DFT results

loss of one H atom from adsorbed CH3C(C)CH3 to the Ru(0001) surface, leaving CH3C(C)CH2* and H* by rev-vdW-DF2 (remark: not checked against measurements) => surface reaction energy ΔE, each adsorbate in its own cell -0.27 eV
elementary step Mo(CH3)I3* + H* → MoI3* + CH4* on Mo(110) by rev-vdW-DF2 (remark: this method puts whole depositions too far uphill; a bond is so stretched that an adsorbate may be little more than its pieces) => surface reaction energy ΔE, each adsorbate in its own cell 0.30 eV